compound, system, theory, remark, thermodynamic transition level ε(0/-1) relative to the valence band maximum of amorphous InGaZnO₄ [eV], thermodynamic transition level ε(0/-2) relative to the valence band maximum of amorphous InGaZnO₄ [eV]
an O vacancy with 2 N in place of 2 O beside it near the interface of amorphous SiO2 on amorphous InGaZnO4, 0.3 Å into the amorphous SiO2 from interface 1, HISS, one site in one model; one charge is only metastable; the defect moves or rebonds away from this site; includes a wider rearrangement of the stack; the same calculation in HSE06 missed its lab check, 5.60, 4.31